## MgAg$_{2}$GeS$_{4}$ (I$\bar{4}$)
r2SCAN meta-GGA results
rms displacement at 298 K (S, c): 0.131 Å
rms displacement at 298 K (S, perpendicular to c): 0.120 Å

## ZrW2O8 (C2/m)
r2SCAN+rVV10 results
rms displacement at 298 K (O, a): 0.111 Å
rms displacement at 298 K (O, b): 0.112 Å
rms displacement at 298 K (O, c): 0.122 Å

## CrO$_{5}$P (Pnma)
r2SCAN+U results
rms displacement at 298 K (O, a): 0.120 Å
rms displacement at 298 K (O, b): 0.107 Å
rms displacement at 298 K (O, c): 0.107 Å

## CsErP2O7 (P21/c)
r2SCAN meta-GGA results
rms displacement at 298 K (P, a): 0.087 Å
rms displacement at 298 K (P, b): 0.085 Å
rms displacement at 298 K (P, c): 0.082 Å
rms displacement at 298 K (O, a): 0.118 Å
rms displacement at 298 K (O, b): 0.117 Å
rms displacement at 298 K (O, c): 0.121 Å

## Ba$_{6}$Te$_{3}$SeS$_{2}$ (C2/m)
r2SCAN+rVV10 results
rms displacement at 298 K (Ba, a): 0.109 Å
rms displacement at 298 K (Ba, b): 0.110 Å
rms displacement at 298 K (Ba, c): 0.109 Å
rms displacement at 298 K (Te, a): 0.111 Å
rms displacement at 298 K (Te, b): 0.112 Å
rms displacement at 298 K (Te, c): 0.108 Å

## PdCoY$_{2}$O$_{6}$ (P2$_{1}$/c)
r2SCAN+U results
rms displacement at 298 K (Pd, a): 0.055 Å
rms displacement at 298 K (Pd, b): 0.053 Å
rms displacement at 298 K (Pd, c): 0.055 Å
rms displacement at 298 K (O, a): 0.079 Å
rms displacement at 298 K (O, b): 0.076 Å
rms displacement at 298 K (O, c): 0.082 Å

## TiNaKO$_{3}$ (C2/c)
r2SCAN meta-GGA results
rms displacement at 298 K (Ti, a): 0.087 Å
rms displacement at 298 K (Ti, b): 0.083 Å
rms displacement at 298 K (Ti, c): 0.068 Å
rms displacement at 298 K (O, a): 0.105 Å
rms displacement at 298 K (O, b): 0.116 Å
rms displacement at 298 K (O, c): 0.093 Å

## La2YInO6 (P21/c)
r2SCAN meta-GGA results
rms displacement at 298 K (In, a): 0.063 Å
rms displacement at 298 K (In, b): 0.062 Å
rms displacement at 298 K (In, c): 0.063 Å
rms displacement at 298 K (O, a): 0.092 Å
rms displacement at 298 K (O, b): 0.091 Å
rms displacement at 298 K (O, c): 0.098 Å

## GaIn$_{7}$O$_{12}$ (C2/c)
r2SCAN meta-GGA results
rms displacement at 298 K (O, a): 0.073 Å
rms displacement at 298 K (O, b): 0.073 Å
rms displacement at 298 K (O, c): 0.073 Å

## CdCN$_{2}$ (R$\bar{3}$m)
r2SCAN meta-GGA results
rms displacement at 298 K (Cd, c): 0.094 Å
rms displacement at 298 K (Cd, perpendicular to c): 0.096 Å
rms displacement at 298 K (C, c): 0.082 Å
rms displacement at 298 K (C, perpendicular to c): 0.098 Å
rms displacement at 298 K (N, c): 0.084 Å
rms displacement at 298 K (N, perpendicular to c): 0.116 Å

## V$_{2}$Co$_{2}$BaO$_{8}$ (I4$_{1}$/acd)
r2SCAN+U results
rms displacement at 298 K (Ba, c): 0.102 Å
rms displacement at 298 K (Ba, perpendicular to c): 0.086 Å
rms displacement at 298 K (Co, c): 0.071 Å
rms displacement at 298 K (Co, perpendicular to c): 0.079 Å
rms displacement at 298 K (V, c): 0.071 Å
rms displacement at 298 K (V, perpendicular to c): 0.069 Å

## Cu$_{3}$Cs$_{4}$F$_{10}$ (C2)
r2SCAN meta-GGA results
rms displacement at 298 K (F, a): 0.134 Å
rms displacement at 298 K (F, b): 0.144 Å
rms displacement at 298 K (F, c): 0.151 Å